Calculated properties

Q: What does DFT-LDA give for TiCoAl (space group I4mm) (-0.5% [001] uniaxial strain)?
A: The density of states within about 0.2 eV of the Fermi energy is 0.890 states/eV per atom, the ⟨v_F⟩ is 2.374 10⁵ m/s, the ΔE vs. the undeformed cell is 0.162 meV atom⁻¹ and the σ_uniaxial (tensile > 0) is -0.552 GPa.

Task: estimate the HSE06 hybrid DFT result for NbWAsP (space group Imm2).
Answer: density of states within about 0.2 eV of the Fermi energy 0.325 states/eV per atom and ⟨v_F⟩ 5.752 10⁵ m/s

Q: What does mBEEF give for ZrWIr6 (space group P4/mmm) (on the lattice of TaWIr6)?
A: The density of states within about 0.2 eV of the Fermi energy is 0.338 states/eV per atom.

Task: estimate the HSE12s+SOC result for ScHfN2 (space group P63/mmc).
Answer: density of states within about 0.2 eV of the Fermi energy 0.224 states/eV per atom

Task: estimate the vdW-DF result for La2ScZn (space group P4mm).
Answer: density of states within about 0.2 eV of the Fermi energy 1.326 states/eV per atom and ⟨v_F⟩ 2.550 10⁵ m/s

Q: What does mBEEF give for WRu3N4 (space group Pmm2)?
A: The density of states within about 0.2 eV of the Fermi energy is 0.584 states/eV per atom.

Task: estimate the v2-sregTM result for Zr3S4Te2 (space group P-3m1) (at 6 GPa).
Answer: density of states within about 0.2 eV of the Fermi energy 0.256 states/eV per atom

Task: estimate the SCAN result for delta′-NbN (space group P6_3/mmc) (under biaxial strain of -0.5% in the (11-20) plane).
Answer: density of states within about 0.2 eV of the Fermi energy 0.186 states/eV per atom, ⟨v_F⟩ 4.629 10⁵ m/s, ΔE vs. the undeformed cell -1.230 meV atom⁻¹ and mean in-plane normal stress in the tension-positive convention -3.577 GPa

Task: estimate the HSE06 hybrid DFT result for MoRh2Zn (space group P4/mmm).
Answer: density of states within about 0.2 eV of the Fermi energy 0.464 states/eV per atom, ⟨v_F⟩ 6.766 10⁵ m/s, Hill shear modulus 117.5 GPa, Hill Young's modulus E_H 301.9 GPa, second-order elastic constant C11 426.9 GPa and second-order elastic constant C12 121.1 GPa

Task: estimate the GGA-PBEsol result for rock salt CdO (under biaxial strain of -1.5% in the (110) plane).
Answer: density of states within about 0.2 eV of the Fermi energy 0.194 states/eV per atom, ⟨v_F⟩ 2.307 10⁵ m/s, ΔE vs. the undeformed cell 3.674 meV atom⁻¹ and mean in-plane normal stress in the tension-positive convention -3.070 GPa

Task: estimate the SCAN+rVV10 result for ordered Sr0.5Ca1.5Zn (space group P4/mmm).
Answer: density of states within about 0.2 eV of the Fermi energy 0.794 states/eV per atom

Task: estimate the DFT-LDA result for Ga2Al2N3P (space group P3m1).
Answer: density of states within about 0.2 eV of the Fermi energy 0.048 states/eV per atom

Q: What does LDA (VWN) give for RhPt2Sn2 (space group P-3m1) (in the unit cell of RhPt2Ga2)?
A: The density of states within about 0.2 eV of the Fermi energy is 0.618 states/eV per atom.

Q: What does BEEF-vdW give for Ni2In (space group Fd-3m)?
A: The density of states within about 0.2 eV of the Fermi energy is 1.350 states/eV per atom, the Hill shear modulus is 27.49 GPa, the Hill Young's modulus E_H is 76.77 GPa, the second-order elastic constant C11 is 156.7 GPa, the second-order elastic constant C12 is 106.6 GPa and the second-order elastic constant C44 is 29.27 GPa.

Task: estimate the r2SCAN meta-GGA result for Ru2NiAl3 (space group P4/mmm) (in the unit cell of Ru2RhAl3).
Answer: density of states within about 0.2 eV of the Fermi energy 0.515 states/eV per atom

Task: estimate the vdW-DF2 result for Pd5InP (space group P4/mmm) (in the unit cell of Ni5InP).
Answer: density of states within about 0.2 eV of the Fermi energy 0.128 states/eV per atom